DFT results

crystal  space group  case  functional  remark  result
PrRhGe3  I4mm  (100) surface, ending in PrRhGe3 over PrRhGe3  r2SCAN  -  change in distance of the outermost Pr atoms from the slab midplane on relaxation -0.24 Å; change in distance of the outermost Ge atoms from the slab midplane on relaxation 0.09 Å; change in distance of the outermost Rh atoms from the slab midplane on relaxation -0.14 Å
Cr3N2  #167  (10-10)-oriented surface, outermost layer half a plane of Cr3N2, subsurface Cr3N2  r2SCAN  -  atom-projected moment m of the Cr atoms closest to the surface 2.49 Bohr magnetons
LaSe2  #14  V(La), growth conditions giving the lowest defect formation energy  r2SCAN+rVV10 with HSE06 band edges  further charges may be stable  defect formation energy at the valence band maximum (q = 0) 1.87 eV; defect formation energy at the valence band maximum (q = -1) 1.88 eV; defect formation energy at the valence band maximum (q = -2) 1.90 eV; defect formation energy at the valence band maximum (q = -3) 1.96 eV
Sr2Cu2CoO2S2  I4/mmm  (103) surface, ending in CoO over Sr and, on the other side, ending in Sr over Cu  r2SCAN  -  γ_avg 0.78 J m-2; occupied surface-state energy relative to the VBM 0.32 eV; average tensile surface stress (τ_11 + τ_22)/2 1.4 N/m
LaCuTeS  P21/c  N on S's site  DD-RSH-CAM  -  acceptor ionization energy (0/−1) 0.01 eV; (0/−1) CTL below the CBM 1.08 eV
Dy2Ni2Al  #71  (0 1 1)-oriented surface, outermost layer Dy, subsurface Ni  r2SCAN  -  vacuum work function 2.92 eV
GaAlTeO6  #102  (1 1 0)-oriented surface, outermost layer 3 O, subsurface Ga2Al2Te2O6, from the bulk band edges  r2SCAN  -  EA 5.82 eV
ScTiCu4  #123  (1 0 0)-oriented surface, outermost layer half a plane of ScCu2, subsurface TiCu2  r2SCAN  -  vacuum work function 3.79 eV
MgSn2O3  #62  -  r2SCAN with HSE06 band edges  -  p-type pinning level above the valence band edge -0.10 eV; depth of the n-type pinning level below E_C 0.41 eV
rutile NiF2  -  (1 0 0)-oriented surface, outermost layer F, subsurface Ni, from the bulk band edges  HSE06  -  EA 3.59 eV
Fr3Lu(PO4)2  #164  Cl(O), 2d position, fractional coordinates 1/3, 2/3, 0.87  HSE06  further charges may be stable  (+1/−1) CTL above the VBM 3.83 eV; (+1/−1) CTL below the CBM 2.26 eV
ZnZrNb2O8  P2  interstitial H  r2SCAN with HSE06 band edges  -  (+1/0) CTL above the VBM 4.19 eV; donor ionization energy (+1/0) 0.67 eV; acceptor ionization energy (0/−1) 4.36 eV; (0/−1) CTL below the CBM 0.50 eV
Sr3W2O9  #15  O(i), growth conditions giving the lowest defect formation energy  r2SCAN with HSE06 band edges  -  defect formation energy at the valence band maximum (q = +4) -1.98 eV; defect formation energy at the valence band maximum (q = +3) -1.38 eV; defect formation energy at the valence band maximum (q = +2) -0.15 eV; defect formation energy at the valence band maximum (q = +1) 1.33 eV; defect formation energy at the valence band maximum (q = 0) 2.58 eV; defect formation energy at the valence band maximum (q = -1) 4.80 eV
zuktamrurite (FeP2)  -  V(Fe), growth conditions giving the lowest defect formation energy  r2SCAN with HSE06 band edges  further charges may be stable  defect formation energy at the valence band maximum (q = +2) 1.40 eV; defect formation energy at the valence band maximum (q = +1) 1.90 eV; defect formation energy at the valence band maximum (q = 0) 2.57 eV
Sr3FeRhO7  #107  -  r2SCAN  -  magnetization M 0.41 μB per atom
Sr2SnVO6  #14  (0 1 0)-oriented surface, outermost layer O, subsurface O and Sr2SnVO2  r2SCAN+U  -  change in distance of the outermost O atoms from the slab midplane on relaxation -0.23 Å
Ga4Sb3As  I-42m  Sb on Ga's site, in the growth that favours it most  r2SCAN+rVV10 with HSE06 band edges  -  defect formation energy at the valence band maximum (q = +2) 0.90 eV; defect formation energy at the valence band maximum (q = +1) 1.19 eV; defect formation energy at the valence band maximum (q = 0) 1.82 eV; defect formation energy at the valence band maximum (q = -1) 2.97 eV; defect formation energy at the valence band maximum (q = -2) 3.90 eV
perovskite CaZrS3  #62  Ca(Zr)  r2SCAN with HSE06 band edges  further charges may be stable  ZPL (e⁻ capture at q = -1) 1.73 eV; reorganization energy for electron capture by the q = -1 defect 0.74 eV; mean phonon energy ħω for electron capture at q = -1 28 meV; lower limit on the Huang–Rhys factor for electron capture by a center of charge -1 26.5; classical CC-diagram barrier to nonradiative electron trapping by a defect of charge -1 0.33 eV; photoluminescence peak energy for radiative recombination of a conduction-band electron with the defect in charge state -1 0.98 eV
ZrSe2S  #11  -  r2SCAN+rVV10  -  calculated band gap of the monolayer 0.96 eV; calculated minimum vertical band gap of the free-standing layer 1.15 eV
Al4GeO8  #12  Ge(Al), atomic position 4i: 0.24, 0, 0.64  DD-RSH-CAM  -  (+1/−1) CTL above the VBM 6.57 eV; (+1/−1) CTL below the CBM 1.57 eV
Hf(S1−xOx)2 (x = 0.128)  #164  configurationally random alloy  r2SCAN+rVV10  -  E_form -2.02 eV per atom
Sr2ZnP2  Cmc21  La on Sr's site, site 4a at 0 0.03 0  HSE06  -  (+1/0) CTL above the VBM 1.52 eV; donor ionization energy (+1/0) 0.02 eV
Ag3VSe2S2  #35  (2 0 1)-oriented surface, outermost layer 3 Ag, subsurface Se, from the bulk band edges  r2SCAN+rVV10  -  EA 5.18 eV
LiAsO3  #15  (1 0 0)-oriented surface, outermost layer half a plane of Li, subsurface O, from the bulk band edges  r2SCAN  -  EA 2.48 eV